DFT results

* P diffusion along the coincidence interface of Cu(111) with N-terminated WC-type TaN(0001), matched at 4:3 surface cells, rotated by 30°, TaN strained by -0.6% and -0.6%: RPBE (remark: the same calculation in r2SCAN missed its lab check; an idealized interface) migration energy of the substitutional phosphorus–copper vacancy complex along [-101] 0.95 eV, migration energy of the substitutional phosphorus–copper vacancy complex along [1-21] 0.95 eV